First-principles data

Task: estimate the r²SCAN+SOC result for a neutral C vacancy (site 4 of 6) in Al4HfZr2C6 [R3m] (52-atom cell).
Answer: mean density of states in a window of roughly ±0.4 eV centred on EF 0.166 states/eV per atom

Task: estimate the DFT-r2SCAN result for BaAg2GeSe2S2 [Fmm2].
Answer: average distance between each Se atom and its closest neighbour 2.360 Å

Task: estimate the optB88-vdW result for Hf_Zr in ZrTa₃C₄ [Pmmm] (1 in 4) (remark: doubtful: it includes the strain energy of another functional's geometry).
Answer: ΔE_sub -0.2 eV

Q: What does DFT (LDA) give for the (110) surface of Bi2Ge2O7 [C2/m] (5.7 Å film)?
A: The IP is 6.8 eV.

Task: estimate the DFT (LDA) result for Al_Si in ThSi2-type yttrium disilicide [I4₁/amd] (1 in 20).
Answer: mean density of states in a window of roughly ±0.4 eV centred on EF 0.439 states/eV per atom

Task: estimate the PBEsol+SOC result for the (110) surface of CoB [Pnma] (3.9 Å film).
Answer: net spin moment 0.2 μ_B/atom

Task: estimate the HSEsol result for Sc2PS [Pmmn].
Answer: calculated VBM–CBM gap 0.0 eV

Q: What does DFT-HSE06 give for a (001) film of MgAs2 (about 8 Å thick)?
A: The calculated VBM–CBM gap is 1.5 eV.

Task: estimate the PBEsol+DMFT result for the (100) surface of MnIr2Ni6 [P-1] (8.6 Å film) (remark: not the ground state).
Answer: highest long-lived on-site d-electron moment in the paramagnetic (PM) phase 3.664 μ_B and instantaneous d-shell moment (maximum over sites) 3.811 μ_B

Q: What does HISS give for the (110) surface of CrRh2Te4 [C2/m] (7.5 Å film)?
A: The largest atomic spin magnetic moment is 3.723 μ_B.

Task: estimate the DFT-r2SCAN result for neutral V_In (site 3 of 4) in In₄GaBAs₆ [P1] (36-atom cell, from the pure elements).
Answer: defect formation enthalpy ΔHf 3.0 eV

Task: estimate the WC result for Mg substituting for Mn in Mn2Co4AlGe [R-3m] (1 in 8).
Answer: mean density of states in a window of roughly ±0.4 eV centred on EF 0.570 states/eV per atom, spin polarisation near the Fermi level 60.75 %, net magnetic moment of the simulation cell (spin only) 31.12 μ_B and largest atomic spin magnetic moment 2.907 μ_B

Q: What does PET-OMAD-S (machine-learned potential) give for InAl₃As₃Sb [R3m]?
A: The formation energy per atom is -0.3 eV per atom.

Task: estimate the MS-PBEl result for Pt₂PdAl [P4/mbm].
Answer: mean density of states in a window of roughly ±0.4 eV centred on EF 0.628 states/eV per atom

Q: What does rVV10 give for neutral V_Ga (site 2 of 3) in In₅Ga₃Se₄S₄ [P3m1] (48-atom cell)?
A: The mean radial displacement of the defect's first coordination shell (positive outward) is -0.150 Å and the max. displacement of host atoms is 0.469 Å.

Task: estimate the DFT-PBEsol result for neutral Nbᵢ in Ta₂Nb₃C₄ [C2/m] (27-atom cell, from the pure elements).
Answer: defect formation enthalpy ΔHf 7.2 eV

Task: estimate the DFT-HSE06 result for K_La (next to 4 Ga and 8 Si) in La₂GaSi₃ [Fmmm] (25% K).
Answer: mean density of states in a window of roughly ±0.4 eV centred on EF 0.394 states/eV per atom

Task: estimate the DFT-HSE06 result for the (010) surface plane of TiW₂NbO₈ [Cmm2] (3.4 Å film) (remark: doubtful: it includes the strain energy of another functional's geometry).
Answer: surface energy γ 1.2 J m-2

Q: What does PET-OMAD-S+D3(BJ) (machine-learned potential) give for neutral Ga_In (site 1 of 2) in In₄GaAs₅ [I4̄m2] (30-atom cell, from the pure elements)?
A: The defect formation enthalpy ΔHf is -0.2 eV.

Task: estimate the DFT-PBEsol result for neutral V_Y (site 2 of 2) in Y₂SiMoO₈ [C2] (24-atom cell, from the pure elements) (remark: doubtful: it relaxed to a cell whose proportions differ from the given one's by over 8%).
Answer: defect formation enthalpy ΔHf 14.2 eV

Q: What does rVV10 give for InBiS₂ [Cm]?
A: The bulk elastic modulus is 35 GPa.

Q: What does DFT-PBEsol give for the (112̄0) surface plane of MgPtO₃ [R3c] (7.7 Å film)?
A: The surface energy γ is 2.0 J m-2.

Q: What does r²SCAN+rVV10 give for the (010) surface plane of LaY₅Sb₆ [C2/m] (6.5 Å film)?
A: The WF is 4.0 eV.

Q: What does DFT-PBEsol give for a neutral Te vacancy (6-fold site) in In2HgTe2 [P-1] (30-atom cell)?
A: The mean radial displacement of the defect's first coordination shell (positive outward) is -0.286 Å and the max. displacement of host atoms is 1.622 Å.

Task: estimate the r²SCAN+SOC result for the (110) surface plane of LaYGa₂ [P4/mmm] (15.3 Å film).
Answer: WF 3.2 eV

Q: What does MS0 give for Zr_Nb (3-fold site) in HfNb₂WC₃ [R3m] (1 in 14) (remark: doubtful: it includes the strain energy of another functional's geometry)?
A: The ΔE_sub is 0.0 eV.

Q: What does DFT (LDA) give for a (0001) film of Ti3Mo2 (about 9 Å thick ({111} on the underlying cubic axes), with Nb for the outermost Ti)?
A: The WF is 4.0 eV.

Task: estimate the DFT-r2SCAN result for the (100) surface plane of Au₄GaSnSb₂ [I4/mmm] (8.4 Å film).
Answer: mean density of states in a window of roughly ±0.2 eV centred on EF 0.454 states/eV per atom

Q: What does DFT-HSE06 give for a neutral O interstitial in Mg8In [I4/mmm] (27-atom cell, Mg-rich) (remark: doubtful: it includes the strain energy of another functional's geometry)?
A: The defect formation enthalpy ΔHf is -3.8 eV.

Q: What does PET-MAD-S 1.6 (machine-learned potential) give for the (010) surface plane of Ba₂InPbP [P2₁/m] (7.1 Å film)?
A: The surface energy γ is 0.6 J m-2.

Task: estimate the r²SCAN-L result for a neutral B-on-Ni antisite in Mg2Ni3B [R-3m] (24-atom cell).
Answer: mean density of states in a window of roughly ±0.4 eV centred on EF 0.413 states/eV per atom

Q: What does mBEEF give for ZrTi₃Mo₄Ge₄ [Pm] (remark: doubtful: it includes the strain energy of another functional's geometry)?
A: The formation energy per atom is -0.5 eV per atom.